First-principles data

Task: estimate the RPBE on r²SCAN geometries result for slip by 1/6[11-2] on the (111) plane in metallic silver in Fm-3m (in-plane biaxial strain of +2% (positive = tensile)) (remark: not checked against measurements).
Answer: γ_us (normal relaxation only) 93.9 mJ/m² and generalized stacking fault energy (GSFE) at the end of the slip path, relaxed only normal to the fault plane 13.0 mJ/m²

Task: estimate the LDA on r²SCAN geometries result for slip by [001] on (010) in ZrSi2 in Cmcm (between atomic planes 1.54 Å apart, axes c < a < b) (remark: not checked against measurements).
Answer: γ_us (normal relaxation only) 2451 mJ/m²

Task: estimate the LDA on r²SCAN geometries result for slip by 1/2[1-10] on the (111) plane in indium monophosphide in F-43m (shuffle plane, 2% in-plane biaxial compression) (remark: not checked against measurements).
Answer: unstable stacking energy, atoms relaxed laterally as well as along the fault normal 754 mJ/m²

Task: estimate the LDA on r²SCAN geometries result for slip by 1/6[11-2] on the (111) plane in zinc telluride in F-43m (glide set, n-type, free carriers 10×10²⁰ /cm³) (remark: not checked against measurements).
Answer: γ_us (normal relaxation only) 701 mJ/m² and generalized stacking fault energy (GSFE) at the end of the slip path, relaxed only normal to the fault plane 20.3 mJ/m²